Simulation summary

a-InGaZnO<sub>4</sub>, Ga atom (bonded to 5 O; 2.31 Å from the defect) at interstitial H (charge -1; as a hydroxyl; nearest metals Zn at 2.3 Å, Ga at 2.3 Å, Ga at 2.5 Å, Ga at 2.6 Å and Zn at 2.9 Å) by HSE06 on r²SCAN geometries (remark: such values missed their lab check; a learned potential made the glass; it may ionize in a larger cell; metals trap two of the electrons, and in HSE06 such forms are almost never as stable as charge +1) → ⁷¹Ga C_Q -22.6 MHz